Calculated properties

According to r²SCAN0, Ba24 Cu1 O36 Sr11 (space group Pm, No. 6) (remark: the magnetic order is undecided) has a maximum local magnetic moment of 0.71 μB and a μ0M of 0.01 T.
At the DFT (r2SCAN) level, CaZn2P2 (space group P-3m1) shows an elongation of the equilibrium morphology of 1, a flatness of the minimum-surface-energy crystal shape of 1.065, a percentage of total facet area from the dominant form in the equilibrium morphology of 82 %, a surface energy weighted by Wulff facet area fractions of 0.56 J m⁻², a formation energy of a 5 nm nanoparticle of -0.753 eV per atom and a degree of sphericity of the equilibrium crystal habit of 0.84.
At the DFT (r2SCAN) level, cation-ordered wurtzite Zn3WN4 (remark: no self-trapped carrier was found) shows a self-trapped hole (STH) binding energy of 0.00 eV.
According to the study of a defect (r²SCAN+rVV10, against HSE06's band edges), an interstitial H atom (H_i) in Cu2 Mg1 Sn1 Te4 (space group I-42m, No. 121) has a defect formation energy for a midgap Fermi level, minimized over the allowed atomic chemical potentials of 1.75 eV.
At the a hydrogen-like model (on r²SCAN+rVV10's band mass) level, substitutional Cl on the Se site (Cl_Se) in Cd5 Se4 Te1 (space group P3m1, No. 156) (remark: a hydrogen-like estimate) shows a depth of the deepest CTL from the closest band edge (HSE06 hybrid functional) of 0.02 eV and an EC − ED for Cl (HSE06) of 0.02 eV.
At the G₀W₀@r²SCAN (with r²SCAN's spin-orbit coupling added) level, Ga3AlN4 (space group Pm) shows a calculated G0W0+SOC direct band gap of 4.11 eV and a calculated G₀W₀+SOC gap difference Eg(direct) − Eg(fundamental) of 0.00 eV.
According to DFT (r2SCAN), the (101) surface of TcSb2 (space group Pnnm) has a surface energy per unit area of 0.7 J m⁻².
At the DFT (r2SCAN) level, Dy1 Pd2 Si2 (space group I4/mmm, No. 139) shows an E_form of -1.0 eV per atom.
At the DFT (r2SCAN) level, Ga1 Li4 Pd3 (space group Immm, No. 71) shows an E_form of -0.5 eV per atom.
At the DFT (r2SCAN) level, the (001) surface plane of Bi1 Sc1 Se3 (space group Pnma, No. 62) shows a VBM depth below vacuum of 5.7 eV.
At the DFT (r2SCAN) level, Co4 Ge3 Ti1 (space group P4/mmm, No. 123) shows a shear modulus of elasticity of 58 GPa and a Young's modulus of elasticity of 158 GPa.
According to DFT (r2SCAN), Na2 Ni1 O4 Pb1 (space group P2/m, No. 10) has a bulk modulus of 104 GPa.
According to DFT (r2SCAN), Ca2 Rh3 Sb1 (space group R-3m, No. 166) has a magnetic moment per atom of 0.0 μB per atom.
According to r²SCAN+rVV10, Ga1 Sn6 Te8 (space group R-3, No. 148) has an E_form of -0.2 eV per atom.
According to DFT (r2SCAN), Al2 Ca1 O16 Si6 (space group P1, No. 1) has a bulk modulus of 23 GPa.
According to DFT (r2SCAN), Cd1 Tc2 Ti3 (space group P4/mmm, No. 123) has a magnetic moment per atom of 0.0 μB per atom.
According to r²SCAN+rVV10, Au2 Bi4 Ra1 (space group P4_2/mnm, No. 136) has an E_form of -0.3 eV per atom.
At the DFT (r2SCAN) level, Cs3 F5 Mg1 (space group P4/mmm, No. 123) shows a density ρ of 4.69 g/cc, a decomposition energy (negative if stable) of 9 meV per atom and an E_coh per atom of 4.13 eV per atom.
At the DFT (r2SCAN) level, Al4 Zn5 (space group I4/mmm, No. 139) shows a magnetic moment per atom of 0.0 μB per atom.
According to DFT (r2SCAN), Al3 Co2 (space group P-3m1, No. 164) has an atomic volume of 13 Å3/atom.
According to hybrid DFT (HSE06), Ge1 In2 N4 Zn1 (space group I-42m, No. 121) has a calculated Eg of 1.6 eV.
According to hybrid DFT (HSE06), Ho2 O2 Se1 (space group P-3m1, No. 164) (remark: 4f levels left out) has a calculated Eg of 3.2 eV.
According to DFT (r2SCAN), Au6 Pd1 (space group R-3m, No. 166) has a density ρ of 17.73 g/cc, a decomposition energy (negative if stable) of 25 meV per atom, an E_coh per atom of 3.52 eV per atom and a total DOS at the Fermi energy of 0.28 per eV per atom.
According to r²SCAN+U, Ba1 Mn3 O6 (space group C2/m, No. 12) has a calculated Eg of 0.0 eV.